Computed values

With DFT-LDA, we obtain for Cs2AgNbS4(010) surface [Fddd] (film 7.0 angstroms in thickness) (remark: doubtful: it includes the strain energy of another functional's geometry) a surface energy of 0.21 J/m².
With DFT (PBEsol), we obtain for ZrCuSiP(100) surface [P4/nmm] (film 3.6 angstroms in thickness) a surface energy of 1.82 J/m².
Calculations on AgZn2GaO4(100) surface [I-42m] (film 9.6 angstroms in thickness) with SevenNet-0 (machine-learned potential) yield a surface energy of 1.02 J/m².
Calculations on MgPb2SSe2(010) surface [Imm2] (film 8.8 angstroms in thickness) with DFT-LDA (remark: doubtful: it includes the strain energy of another functional's geometry) yield a surface energy of 0.41 J/m².
Calculations on NiAu2CuSn2(001) surface [Immm] (film 12.7 angstroms in thickness) with DFT (PBEsol) yield a surface energy of 0.86 J/m².
Calculations on the (100) surface of MnAu3 [I4/mmm] (4.0 Å film) with DFT (r2SCAN) yield a surface energy of 1.17 J/m².
Calculations on perovskite YGaO3(100) surface (film 5.5 angstroms in thickness) with hybrid DFT (HSE06) yield a surface energy of 1.26 J/m².
With DFT (r2SCAN), we obtain for Ca2Hf3O8(100) surface [C2/m] (film 15.7 angstroms in thickness) a surface energy of 0.85 J/m².
With vdW-DF-C09, we obtain for the (10-10) surface of BaHfS3 [R-3c] (8.1 Å film) (remark: doubtful: it includes the strain energy of another functional's geometry) a surface energy of 0.83 J/m².
Calculations on the (101) surface of V3Rh2 [I4/mmm] (8.6 Å film) with hybrid DFT (HSE06) (remark: doubtful: it includes the strain energy of another functional's geometry) yield a surface energy of 2.86 J/m².
Calculations on CdInAsS(11-20) surface [R3m] (film 8.5 angstroms in thickness) with DFT (PBEsol) yield a surface energy of 0.45 J/m².
Calculations on TaV2Fe3(110) surface [P4/mmm] (film 9.9 angstroms in thickness) with PET-OMat-S (machine-learned potential) yield a surface energy of 2.56 J/m².